Calculated properties

Crystal; Symmetry; Functional; Result; observed
half-Heusler MnPtSn; F-43m, #216; r²SCAN; "mass per unit volume 10.25 g/cc; cohesion energy 4.61 eV per atom; N(E_F) 0.56 per eV per atom"; -
CS2; P42/nmc, #137; vdW-DF-cx; "mass per unit volume 2.81 g/cc; energy above the convex hull of competing phases 667 meV/atom"; CS2 (Cmce): density 1.554 g/cm³
MoMn2C2; Cmcm, #63; r²SCAN; "mass per unit volume 7.35 g/cc; energy above the convex hull of competing phases 164 meV/atom; cohesion energy 5.41 eV per atom; N(E_F) 0.31 per eV per atom"; -
AgZnAlO3; Cm, #8; r²SCAN; "mass per unit volume 5.98 g/cc; energy above the convex hull of competing phases 54 meV/atom; cohesion energy 4.69 eV per atom"; -
Zr7B3; Cmcm, #63; r²SCAN; "mass per unit volume 6.39 g/cc; energy above the convex hull of competing phases 83 meV/atom; cohesion energy 6.24 eV per atom; N(E_F) 0.95 per eV per atom"; -
Cs10MoAs14O2S2I2; P1; r²SCAN; "mass per unit volume 3.66 g/cc; energy above the convex hull of competing phases 33 meV/atom; cohesion energy 3.07 eV per atom"; -
Be4SiC3; R-3m, #166; r²SCAN; "mass per unit volume 2.95 g/cc; energy above the convex hull of competing phases 249 meV/atom; cohesion energy 5.38 eV per atom"; -
Ti3MnC; P4/nmm, #129; r²SCAN; "mass per unit volume 5.03 g/cc; cohesion energy 5.32 eV per atom; N(E_F) 0.774 per eV per atom"; -
CuSeS3; P-1, #2; r2SCAN+rVV10; "mass per unit volume 3.74 g/cc; energy above the convex hull of competing phases 25 meV/atom; cohesion energy 3.32 eV per atom; N(E_F) 0.26 per eV per atom"; -
MnSc2S4; Imma, #74; r²SCAN; "mass per unit volume 2.99 g/cc; energy above the convex hull of competing phases 127 meV/atom; cohesion energy 5.08 eV per atom"; MnSc2S4 (spinel, Fd-3m): density 3.03 g/cm³
ordered In2.5Al0.5O2; P-3m1, #164; r²SCAN; "mass per unit volume 6.70 g/cc; energy above the convex hull of competing phases 53 meV/atom; cohesion energy 4.24 eV per atom; N(E_F) 0.15 per eV per atom"; -
Y2ScNi2Bi5; Pm; r2SCAN+rVV10; "mass per unit volume 8.97 g/cc; energy above the convex hull of competing phases 73 meV/atom; cohesion energy 4.15 eV per atom; N(E_F) 0.16 per eV per atom"; -
CaGeO3 perovskite; Pnma, #62; r²SCAN; "mass per unit volume 5.15 g/cc; energy above the convex hull of competing phases 65 meV/atom; cohesion energy 5.37 eV per atom"; density 5.17 g/cm³ (perovskite)
YNi2Al3; P6/mmm, #191; r²SCAN; "mass per unit volume 5.07 g/cc; energy above the convex hull of competing phases -7 meV/atom; cohesion energy 4.72 eV per atom; N(E_F) 0.36 per eV per atom"; -
MnOF; Pmn21, #31; r2SCAN+U; "mass per unit volume 4.53 g/cc; energy above the convex hull of competing phases 70 meV/atom; N(E_F) 0.24 per eV per atom"; -
Zr3N; Pnma; r²SCAN; "mass per unit volume 6.53 g/cc; energy above the convex hull of competing phases 29 meV/atom; cohesion energy 6.48 eV per atom; N(E_F) 0.71 per eV per atom"; -